formula; space group; theory; remark; result
RbTlSrCl₆; P3̄1c; HSE06; -; "theoretical direct band gap 3.91 eV; theoretical energy gap including spin-orbit interaction 3.91 eV; theoretical minimum direct band gap with spin-orbit coupling 3.91 eV"
C₁₀H₂₄Cl₄CuN₄S₂; P1̄; r2SCAN+rVV10; -; theoretical direct band gap 1.39 eV
MgInRhO₄; P4₁22; r²SCAN; -; theoretical direct band gap 1.88 eV
Ba5Sc6O14; Cmc21; r²SCAN; -; theoretical direct band gap 4.16 eV
Li₃CuB₃O₇; P1̄; r²SCAN; -; theoretical direct band gap 2.09 eV
Rb₂KSbSe₄; I4̄2m; HSE06; -; "theoretical direct band gap 2.51 eV; theoretical energy gap including spin-orbit interaction 2.45 eV; theoretical minimum direct band gap with spin-orbit coupling 2.45 eV"
FrSr2AtO6; R3; HSE06; -; "theoretical direct band gap 2.87 eV; theoretical energy gap including spin-orbit interaction 2.82 eV; theoretical minimum direct band gap with spin-orbit coupling 2.91 eV"
C₁₅H₁₆O₅; P1̄; HSE06; -; "theoretical direct band gap 3.51 eV; theoretical energy gap including spin-orbit interaction 3.47 eV"
Ca₅Ta₄O₁₅; P3̄c1; HSE06; -; "theoretical direct band gap 5.32 eV; theoretical energy gap including spin-orbit interaction 5.19 eV; theoretical minimum direct band gap with spin-orbit coupling 5.24 eV"
C₃₂H₂₆CuN₈O₁₀; P1̄; HSE06; -; theoretical direct band gap 3.80 eV
Tl2EuP2S7; P-1; HSE06; -; theoretical direct band gap 0.48 eV
BiBSe₃O₉; P2₁/c; r²SCAN; -; "theoretical direct band gap 3.94 eV; theoretical energy gap including spin-orbit interaction 3.32 eV"
RbPb₂PuBr₈; P2/m; HSE06; -; theoretical direct band gap 3.38 eV
Na2ThPuF8; I-4m2; HSE06; -; theoretical direct band gap 0.83 eV
KZn(BH4)Cl2; P21/m; HSE06; -; "theoretical direct band gap 6.50 eV; theoretical energy gap including spin-orbit interaction 6.48 eV"
C₂₁H₁₅NS₂; P1̄; HSE06; -; "theoretical direct band gap 2.81 eV; theoretical energy gap including spin-orbit interaction 2.72 eV"
HgInPSe; R3m; HSE06; -; "theoretical direct band gap 0.64 eV; theoretical energy gap including spin-orbit interaction 0.54 eV; theoretical minimum direct band gap with spin-orbit coupling 0.54 eV"
cesium tetrachlorocobaltate(II) (Cs₂CoCl₄); Pnma; HSE06; -; theoretical direct band gap 4.72 eV
C₁₃H₁₆N₄O₄S; P1̄; HSE06; -; "theoretical direct band gap 2.74 eV; theoretical energy gap including spin-orbit interaction 2.74 eV"
Tm5V2O12; C2/m; HSE06; 4f levels left out; theoretical direct band gap 1.97 eV
KP3O8; P-3; HSE06; -; "theoretical direct band gap 7.42 eV; theoretical energy gap including spin-orbit interaction 7.27 eV"
CdGaAsS; R3m; HSE06; -; "theoretical direct band gap 1.40 eV; theoretical energy gap including spin-orbit interaction 1.31 eV"
FeV3(PO4)6; R3; HSE06; -; theoretical direct band gap 2.50 eV
HgZnTe2; R3m; r2SCAN+rVV10; -; "theoretical direct band gap 0.40 eV; theoretical energy gap including spin-orbit interaction 0.14 eV"
Fr₃La(AsO₄)₂; P3̄m1; r²SCAN; -; "theoretical direct band gap 4.56 eV; theoretical energy gap including spin-orbit interaction 4.52 eV; theoretical minimum direct band gap with spin-orbit coupling 4.53 eV"
Cs₂(SeH)I; P2₁/m; HSE06; -; "theoretical direct band gap 4.09 eV; theoretical energy gap including spin-orbit interaction 3.98 eV; theoretical minimum direct band gap with spin-orbit coupling 3.98 eV"
europium dichloride (EuCl₂); Pnma; HSE06; -; theoretical direct band gap 3.40 eV
CrV₆Sb₃O₂₄; R3; r2SCAN+U; -; "theoretical direct band gap 2.37 eV; theoretical energy gap including spin-orbit interaction 2.26 eV"
YGaPo2; R-3m; HSE06; -; "theoretical direct band gap 1.02 eV; theoretical energy gap including spin-orbit interaction 0.00 eV"
Tl₂NdTbS₄; P2/m; r2SCAN+rVV10; 4f levels left out; "theoretical direct band gap 1.81 eV; theoretical energy gap including spin-orbit interaction 1.68 eV; theoretical minimum direct band gap with spin-orbit coupling 1.80 eV"
LiTlNpS₃; Cmcm; HSE06; -; theoretical direct band gap 2.08 eV
ordered Rb₀.₄K₀.₆Br; C2/m; HSE06; -; "theoretical direct band gap 5.24 eV; theoretical energy gap including spin-orbit interaction 5.12 eV; theoretical minimum direct band gap with spin-orbit coupling 5.12 eV"